Computed values

HSE06 ΔSCF run on Si(001)–SiO2 interface model 2, O atom (bonded to 2 Si at 1.62 to 1.64 Å with an angle of 142°; 3.5 Å from the defect's centre; 1.4 Å into the amorphous SiO2 from the interface) at a Si dangling bond (backed by three Si, a model of the Pb1 centre) (charge +1; 1.4 Å into the Si from the interface) in a stack (remark: atoms' shifts narrowly missed their lab check; one small model of the interface) finished: O 1s CLS vs. mean BE inside defect-free a-SiO2 = 0.19 eV
HSE06 on r2SCAN geometries run on InGaZnO4 in a low-density amorphous state at 5.53 g/cm³, O atom (bonded to 2 Ga and 1 Zn; 3.09 Å from the defect) at interstitial H (charge -1; as a hydroxyl; nearest metals Ga at 2.4 Å, Zn at 2.5 Å, Zn at 2.5 Å, Zn at 2.9 Å and Ga at 3.1 Å) (remark: such values missed their lab check; a learned potential made the glass; it may ionize in a larger cell; metals trap two of the electrons, and in HSE06 such forms are almost never as stable as charge +1; includes a lasting rearrangement of the glass) finished: ¹⁷O quadrupole coupling C_Q (eQV_zz/h) = 4.51 MHz
rev-vdW-DF2 run on SiI2OC(CH3)(CHC(CH3)(O)) adsorbed on Ru/Si-terminated CsCl-type RuSi(110) (remark: this method missed its lab check) finished: formation energy against CH4(g), H2O(g), SiH4(g), HI(g) and H2(g) = 0.95 eV
ωB97M-V without VV10//ωB97X-D3(BJ) run on gaseous BiH, name: bismuth monohydride (remark: not checked against measurements) finished: rotationally averaged electronic polarisability in the static limit = 7.57 Å^3